DFT results

According to DFT-HSE06, the ZrPdSn(100) surface [Pnma] (13.0 Å film) has a computed band gap of 0.00 eV.
According to DFT-HSE06, the In₂PAs(010) surface [Cm] (6.3 Å film) has a computed band gap of 1.12 eV.
At the HISS level, a (112̄0)-oriented film of La₂Al₂Se (about 9 Å thick (on the ordered crystal's own axes), with Lu for the outermost La) shows a computed band gap of 0.00 eV.
According to r2SCAN+rVV10+SOC, AuAg2In [I-4m2] has a computed band gap of 0.00 eV.
According to sX-LDA, the (010) surface of CdZn4Te5 [Cm] (4.3 Å film) has a computed band gap of 2.78 eV.
According to GW (G₀W₀@PBEsol), zinc monoxide [I4/m] has a computed band gap of 2.64 eV. In the lab, ZnO (phase not stated) shows a band gap of 3.4 eV (bulk, experimental value).
At the DFT-PBEsol level, the (010) surface of CdZn4Se3Te2 [Imm2] (6.3 Å film) shows a computed band gap of 1.20 eV.
According to DFT-HSE06, the Ga₂SiSe(110) surface [I4̄2d] (4.0 Å film) has a computed band gap of 1.96 eV.
At the DFT-HSE06 level, a (010) film of AgF2 (about 11 Å thick, with Br for the outermost F) shows a computed band gap of 0.00 eV.
At the HSE12 level, BaCo₂B₂ [I4/mmm] shows a computed band gap of 0.00 eV.
According to HSE12, the Co₂NiAl₅(100) surface [I4mm] (7.9 Å film) has a computed band gap of 0.00 eV.
At the DFT-HSE06 level, MnCo₃Al₄ [P4/mmm] shows a computed band gap of 0.00 eV.
According to HSE12s, the VMo₃(010) surface [Immm] (6.5 Å film) has a computed band gap of 0.00 eV.
At the DFT-HSE06 level, the RhCoZnAl(110) surface [F4̄3m] (10.3 Å film) shows a computed band gap of 0.00 eV.
At the DFT-PBEsol level, a (110)-oriented film of PdNi₄ (about 9 Å thick ({100} on the underlying cubic axes), with Pt for the outermost Pd) shows a computed band gap of 0.00 eV.
According to DFT (LDA), the SnTe₅(100) surface [P2/m] (11.0 Å film) has a computed band gap of 0.00 eV.